DFT results

We ran r²SCAN on Mg₄Ag₄Zn₇Ga (Immm) (middle dopant–dopant configuration) and found that its minimum distance between the two gallium atoms is 3.964 Å.